Computed values

1. Cs2CuSe2O8 (P-1): r2SCAN shortest Se–O bond length 1.62 Å, shortest Cu–O bond length 1.93 Å, shortest Cs–O bond length 2.99 Å
2. Y3Pd3Al2 (P63/mcm): r2SCAN shortest Y–Pd bond length 2.70 Å, shortest Al–Al distance 2.80 Å
3. RhNaCs2Br6 (P-3m1): r²SCAN+rVV10 shortest Rh–Br bond length 2.52 Å, shortest Na–Br bond length 2.83 Å, shortest Cs–Br bond length 3.74 Å
4. CaBa3Te4 (Cmmm): r²SCAN+rVV10 shortest Ca–Te bond length 3.31 Å, shortest Ba–Te bond length 3.43 Å
5. SmK3F6 (P2_1/c): r2SCAN shortest Sm–F bond length 2.23 Å, shortest K–F bond length 2.56 Å
6. MgSc2SnO6 (R3): r2SCAN shortest Sn–O bond length 2.04 Å, shortest Sc–O bond length 2.05 Å, shortest Mg–O bond length 2.06 Å
7. Ta3Ga2C (P4132): r2SCAN shortest Ta–C bond length 2.20 Å, shortest Ga–Ga distance 2.61 Å
8. PtNb2Se2S4 (C2/m): r²SCAN+rVV10 shortest Pt–S bond length 2.32 Å, shortest Pt–Se bond length 2.45 Å, shortest Nb–S bond length 2.48 Å
9. VCeKS4 (P2_1/m): r²SCAN+rVV10 shortest V–S bond length 2.19 Å, shortest Ce–S bond length 2.84 Å, shortest K–S bond length 3.19 Å
10. rhodium(III) fluoride (RhF3) (Fd-3m): r2SCAN shortest Rh–F bond length 1.98 Å
11. Cu3K2CsP2 (R-3m): r²SCAN+rVV10 shortest Cu–P bond length 2.23 Å, shortest K–P bond length 3.31 Å, shortest Cs–K bond length 3.64 Å
12. Zr3Rh2Au3 (P-62m): r2SCAN shortest Zr–Rh bond length 2.72 Å, shortest Rh–Au bond length 2.85 Å
13. InPt4Gd (F-43m): r2SCAN shortest Pt–Pt distance 2.68 Å, shortest Gd–Pt bond length 3.15 Å, shortest Pt–In bond length 3.15 Å
14. C20H24N2O6 (P-1): r²SCAN+rVV10 shortest C–H bond length 1.08 Å, shortest C–N bond length 1.30 Å, shortest C–O bond length 1.34 Å, shortest C–C distance 1.39 Å
15. La3Zn2Ga (P4/mmm): r2SCAN shortest La–Zn bond length 3.23 Å, shortest La–Ga bond length 3.25 Å
16. TiPt3Al2 (Pmmm): r2SCAN shortest Pt–Al bond length 2.61 Å, shortest Ti–Ti distance 2.76 Å
17. Ga3Cu4La2Ge (P-4m2): r2SCAN shortest Cu–Ga bond length 2.47 Å, shortest Cu–Ge bond length 2.49 Å, shortest La–Cu bond length 3.27 Å
18. C6H12ClCuNO5 (Cc): r²SCAN+rVV10 shortest H–O bond length 0.98 Å, shortest N–H bond length 1.02 Å, shortest H–C bond length 1.09 Å, shortest C–O bond length 1.24 Å, shortest N–C bond length 1.47 Å, shortest Cu–O bond length 1.95 Å
19. In3PtCa (Pnma): r2SCAN shortest Pt–In bond length 2.68 Å, shortest Ca–Pt bond length 3.20 Å
20. Ba8FeNb6O24 (C2/m): r²SCAN+U shortest Nb–O bond length 1.84 Å, shortest Fe–O bond length 2.13 Å, shortest Ba–O bond length 2.71 Å
21. ZrNiZn2 (Cmcm): r2SCAN shortest Ni–Zn bond length 2.43 Å, shortest Zr–Ni bond length 2.58 Å
22. Ga6V5Ta5 (Pm): r2SCAN shortest V–V distance 2.48 Å, shortest V–Ga bond length 2.57 Å, shortest Ta–Ga bond length 2.63 Å
23. Sn3FeY (Amm2): r2SCAN shortest Fe–Sn bond length 2.61 Å, shortest Y–Fe bond length 3.10 Å
24. InRb3Cs2Cl6 (C2/m): r²SCAN+rVV10 shortest Rb–Cl bond length 3.23 Å, shortest In–Cl bond length 3.26 Å, shortest Cs–Cl bond length 3.38 Å
25. Ag2Fe2Y5 (Cmce): r2SCAN shortest Fe–Fe distance 2.22 Å, shortest Y–Fe bond length 2.98 Å, shortest Y–Ag bond length 3.02 Å
26. CdSr6Li2 (Fmmm): r2SCAN shortest Sr–Cd bond length 3.54 Å, shortest Li–Sr bond length 3.62 Å
27. Rh2FeIn (P4/mmm): r2SCAN shortest Rh–Fe bond length 2.69 Å, shortest Rh–In bond length 2.69 Å
28. SnPt2MgBa (I-4m2): r2SCAN shortest Mg–Pt bond length 2.72 Å, shortest Pt–Sn bond length 2.72 Å, shortest Ba–Pt bond length 3.45 Å
29. AcCsGeO4 (P2_1/m): r2SCAN shortest Ge–O bond length 1.75 Å, shortest Ac–O bond length 2.51 Å, shortest Cs–O bond length 3.16 Å
30. TlSbO4 (Cmmm): r2SCAN shortest Sb–O bond length 1.95 Å, shortest Tl–O bond length 2.18 Å
31. Zn2Pt7Ca3 (R-3m): r2SCAN shortest Pt–Zn bond length 2.56 Å, shortest Pt–Pt distance 2.70 Å, shortest Ca–Pt bond length 3.13 Å, shortest Ca–Zn bond length 3.15 Å
32. BaAgTlCl6 (P312): r²SCAN+rVV10 shortest Tl–Cl bond length 2.61 Å, shortest Ag–Cl bond length 2.72 Å, shortest Ba–Cl bond length 3.07 Å